Computed values

ordered In₀.₂Al₀.₈Sb (space group Cm, no. 8) was studied in PBEsol (remark: doubtful), where its static relative permittivity equals 14.
ZnHfN₂ (space group I4̄2d, no. 122) (+2.4% biaxial strain parallel to (001)) was studied in r2SCAN, where its static relative permittivity equals 12.
two-layer pseudowollastonite (calcium metasilicate) (ε_biax = +2% in the (001) plane, all other strains zero) was studied in r2SCAN, where its static relative permittivity equals 10. In the lab, unstrained CaSiO3 (α, C2/c) shows a static permittivity of 6.82 (ceramic, at microwave frequency).
Within r2SCAN+D4, MgZn₂F₆ (space group P3̄1m, no. 162) (at a pressure of 16 GPa) is found to have a static relative permittivity of 7.
Within PBEsol, ordered K₀.₅Na₀.₅BaBr₃ (space group R3, no. 146) (-0.75% biaxial strain parallel to (0001)) is found to have a static relative permittivity of 6.
Na₂AcYTe₄ (space group P2/m, no. 10) was studied in PBEsol, where its static relative permittivity equals 16.
Within r2SCAN+D3(BJ)-ATM, rhombohedral aluminum fluoride is found to have a static relative permittivity of 5. Measurements on it find a static permittivity of 6.
Within r2SCAN, PbB₂SnO₆ (space group R3̄, no. 148) (ε_[0001] = +1%, uniaxial) is found to have a static relative permittivity of 15.
BaSr₈As₆ (space group R3̄, no. 148) was studied in PBEsol (remark: doubtful), where its static relative permittivity equals 18.
Within PBEsol, ScSi2NbO8 (space group I-4m2) is found to have a static relative permittivity of 15.
Within r2SCAN, Tl5Cl2Br3 (space group C2/m) is found to have a static relative permittivity of 18.
ordered ZnSe₀.₅S₀.₂₅Te₀.₂₅ (space group Cm, no. 8) was studied in r2SCAN, where its static relative permittivity equals 10.
Within r2SCAN, cubic BaZrO3 (space group Pm-3m) (+4.5% shear strain between [110] and [001]) (remark: doubtful: two programs disagree under PBEsol) is found to have a static relative permittivity of 57. Experiment gives unstrained BaZrO3 (Pm-3m) a static permittivity of 40 (ceramic, at 7 GHz).
Within r2SCAN+D4, Cs₂SeI₄ (space group I4/mmm, no. 139) (ε_biax = +3% in the (001) plane, all other strains zero) is found to have a static relative permittivity of 7.
digallium pentatelluride (Ga₂Te₅) (space group I4/m, no. 87) (ε_[001] = -1.2%, uniaxial) was studied in r2SCAN, where its static relative permittivity equals 21.
CaY₂TiO₆ (space group R3, no. 146) was studied in r2SCAN, where its static relative permittivity equals 18.
CsHO (space group Cmc2₁, no. 36) (+1.5% biaxial strain parallel to (001)) was studied in PBEsol, where its static relative permittivity equals 13.
Sr2PdO4 (space group Cmmm) was studied in LDA (remark: doubtful), where its static relative permittivity equals 11.
Within PBEsol, CaSnS3 (space group Pnma) (remark: doubtful) is found to have a static relative permittivity of 34.
Within PBEsol, BaMgTe₂ (space group R3̄m, no. 166) is found to have a static relative permittivity of 17.
Within PBEsol, brookite TiO2 (space group Pbca) (+0.8% uniaxial strain along [001]) is found to have a static relative permittivity of 65. When unstrained TiO2 (brookite, Pbca) is measured, the static permittivity is 80 (natural mineral sample).
Within r2SCAN, sodium gallate (NaGaO₂) (space group R3̄m, no. 166) (+3% biaxial strain parallel to (0001)) is found to have a static relative permittivity of 12.
SrCa3S4 (space group P4/mmm) (+1.5% uniaxial strain along [110], other dimensions held) was studied in PBEsol, where its static relative permittivity equals 13.
Ca2Ta2O7 (space group Fd-3m) (at 2.5 GPa) was studied in r2SCAN, where its static relative permittivity equals 55. Experimentally, Ca2Ta2O7 (monoclinic weberite polytype) at ambient pressure has a static permittivity of 22.6 (ceramic, microwave frequency, corrected for porosity).
Within PBEsol, Rb2Se (space group Fdd2) is found to have a static relative permittivity of 8.
Within r2SCAN, Lu2NbBiO8 (space group C2) is found to have a static relative permittivity of 26.
BiGaSeO₆ (space group P312, no. 149) (using the BiGaTeO₆ cell parameters) was studied in PBEsol, where its static relative permittivity equals 60.
K₂PtSe₂ (space group Immm, no. 71) (+1.5% [100]/[010] shear strain) was studied in r2SCAN, where its static relative permittivity equals 9.
Within LDA, Rh₃P₃ICl₅ (space group P31m, no. 157) (remark: doubtful) is found to have a static relative permittivity of 12.
Within r2SCAN, Sc₂AlF₉ (space group P3̄m1, no. 164) is found to have a static relative permittivity of 6.
Within r2SCAN+D3(BJ), ordered Sc₀.₃₇₅In₀.₃₇₅Ga₀.₂₅N (space group P2/m, no. 10) is found to have a static relative permittivity of 61.
Within PBEsol, ordered ZnSn₀.₅Si₀.₅P₂ (space group I4̄, no. 82) is found to have a static relative permittivity of 14.